Relaxed structures from a DFT study of the reaction O-H* + SiF4 → O-SiF3* + HF (first ligand exchange) on hydroxylated α-Al2O3(0001), with 15.3 bridging OH per nm²

They can include metastable forms, forms that only their symmetry keeps from distorting, and reference structures, such as a clean host or a free molecule. Many lattices were held, and may come from another functional. Learned potentials proposed many of the starting structures, and made any amorphous part.

A slab (49 Al, 3 F, 20 H, 84 O and 1 Si atoms), relaxed in r2SCAN+rVV10 with the first 35 atoms held:
157
Lattice="12.5758 0 0 -6.2879 10.891 0 0 0 25" pbc="T T F"
Al 0.001 0 6
Al 8.085 1.556 6
Al 3.594 3.112 6
Al -0.897 4.668 6
Al 7.187 6.224 6
Al 2.696 7.78 6
Al -1.796 9.335 6
O 11.002 0.59 6.137
O 1.299 1.069 6.137
O 3.871 1.453 6.137
O 6.511 2.146 6.137
O 9.383 2.625 6.137
O -0.621 3.009 6.137
O 2.019 3.702 6.137
O 4.892 4.181 6.137
O 7.464 4.565 6.137
O -2.472 5.258 6.137
O 0.401 5.737 6.137
O 2.972 6.121 6.137
O 5.612 6.814 6.137
O -4.091 7.293 6.137
O -1.519 7.677 6.137
O 1.121 8.369 6.137
O 3.994 8.848 6.137
O 6.565 9.233 6.137
O -3.37 9.925 6.137
O -0.498 10.404 6.137
O 2.074 10.789 6.137
Al 5.391 1.038 7.002
Al 0.899 2.594 7.002
Al 8.984 4.149 7.002
Al 4.492 5.705 7.002
Al 0.001 7.261 7.002
Al -4.491 8.817 7.002
Al 3.594 10.373 7.002
Al 2.695 0.518 7.279
Al 10.781 2.074 7.279
Al 6.289 3.632 7.277
Al 1.798 5.187 7.279
Al -2.695 6.742 7.276
Al 5.389 8.299 7.281
Al 0.9 9.854 7.277
O 4.278 0.067 8.277
O 6.787 0.562 8.28
O 9.597 0.932 8.277
O -0.213 1.622 8.279
O 2.299 2.118 8.286
O 5.109 2.489 8.279
O 7.868 3.178 8.277
O 10.382 3.669 8.273
O 0.622 4.041 8.282
O 3.376 4.732 8.282
O 5.884 5.223 8.277
O 8.699 5.598 8.271
O -1.112 6.288 8.275
O 1.4 6.78 8.276
O 4.203 7.152 8.28
O 6.971 7.846 8.274
O -3.091 8.338 8.27
O -0.282 8.711 8.274
O 2.477 9.405 8.277
O 4.99 9.895 8.275
O -4.773 10.268 8.275
Al 8.087 1.558 9.149
Al 3.601 3.115 9.146
Al -0.896 4.663 9.142
Al 7.184 6.222 9.145
Al -1.795 9.332 9.141
Al 2.694 7.782 9.155
Al -6.288 10.889 9.155
Al 5.397 1.037 9.604
Al 0.902 2.59 9.615
Al 8.977 4.152 9.602
Al 4.488 5.71 9.615
Al 0.005 7.258 9.601
Al -4.498 8.817 9.602
Al 3.59 10.373 9.61
O 7.464 4.8 10.449
O 5.803 6.713 10.45
O 8.313 7.186 10.445
O 8.351 0.13 10.465
O 11.185 0.479 10.463
O 1.114 0.96 10.464
O 3.876 1.661 10.459
O 6.684 2.047 10.478
O 9.2 2.519 10.453
O -0.618 3.229 10.462
O 2.211 3.594 10.504
O 4.69 4.076 10.479
O -2.286 5.139 10.453
O 0.21 5.623 10.454
O 2.965 6.315 10.48
O -1.516 7.892 10.452
O 1.312 8.252 10.451
O 3.8 8.74 10.453
O 6.563 9.462 10.453
O -3.182 9.803 10.455
O -0.683 10.295 10.464
Al 2.694 0.494 11.382
Al 10.782 2.065 11.386
Al 6.294 3.679 11.406
Al 1.771 5.185 11.389
Al -2.688 6.728 11.376
Al 5.392 8.306 11.401
Al 0.907 9.842 11.369
Al 12.552 0.009 11.732
Al 8.068 1.599 11.707
Al 3.607 3.078 11.701
Al -0.932 4.675 11.702
Al 7.197 6.275 11.706
Al 2.709 7.792 11.73
Al -1.821 9.318 11.703
O 6.026 5.189 12.546
O 8.721 5.757 12.547
H 4.897 0.42 12.641
O 6.889 0.495 12.616
O 9.59 1.103 12.564
O -0.426 1.537 12.624
O 2.468 1.961 12.58
O 7.666 3.12 12.603
O -2.048 3.548 12.598
O 0.599 4.236 12.6
O -1.312 6.204 12.608
H 4.542 6.464 12.648
O 1.554 6.664 12.564
H -0.564 6.827 12.6
O 4.24 7.385 12.6
O 6.795 7.791 12.592
O -2.941 8.199 12.591
H 7.531 8.424 12.62
O -0.269 8.883 12.552
O 2.259 9.329 12.604
O 5.114 9.784 12.577
O -4.762 10.422 12.556
O -2.225 10.823 12.631
H 0.327 2.151 12.659
O 5.127 2.807 12.656
H 8.413 3.742 12.652
O 3.188 4.567 12.743
H 3.026 9.93 12.65
H 5.559 2.001 12.956
H 7.282 0.204 13.446
H 2.8 1.709 13.446
H -1.659 3.271 13.432
H 6.214 4.915 13.447
H -2.573 7.925 13.435
H 5.349 9.418 13.435
H 9.76 1.355 13.472
H 0.619 4.628 13.477
H 8.87 6.001 13.462
H 1.694 6.562 13.508
H -0.099 9.1 13.469
H -4.597 10.637 13.475
Si 3.328 4.522 14.318
F 4.63 5.161 14.927
F 3.216 3.093 14.985
F 2.127 5.345 14.978
